Calculated properties

r2SCAN gives Mg3Rh2Cu [P4/mmm] a plasma energy of 5.31 eV, a √⟨v_F²⟩ of 7.07 ×10⁵ m/s, a bulk resistivity × electron mean free path of 12.9 ×10⁻¹⁶ Ω m², a smallest principal plasma frequency of 5.18 eV, a maximum Drude plasma frequency of 5.57 eV and an electrical resistivity times electron mean free path (ρ·λ) for transport along the best axis of 12.9 ×10⁻¹⁶ Ω m².

r2SCAN gives tetragonal ZrTiPdAg [P4mm] a plasma energy of 3.15 eV, a √⟨v_F²⟩ of 4.11 ×10⁵ m/s, a bulk resistivity × electron mean free path of 21.7 ×10⁻¹⁶ Ω m², a smallest principal plasma frequency of 2.85 eV, a maximum Drude plasma frequency of 3.30 eV and an electrical resistivity times electron mean free path (ρ·λ) for transport along the best axis of 20.3 ×10⁻¹⁶ Ω m².

r2SCAN gives cubic TiAl₁₂ [Im3̄] a plasma energy of 4.17 eV, a √⟨v_F²⟩ of 4.18 ×10⁵ m/s and a bulk resistivity × electron mean free path of 12.8 ×10⁻¹⁶ Ω m².

r2SCAN gives Fe2MoSi [P4/mmm] a plasma energy of 3.64 eV, a √⟨v_F²⟩ of 5.04 ×10⁵ m/s, a bulk resistivity × electron mean free path of 19.2 ×10⁻¹⁶ Ω m², a smallest principal plasma frequency of 2.78 eV, a maximum Drude plasma frequency of 4.00 eV and an electrical resistivity times electron mean free path (ρ·λ) for transport along the best axis of 16.0 ×10⁻¹⁶ Ω m².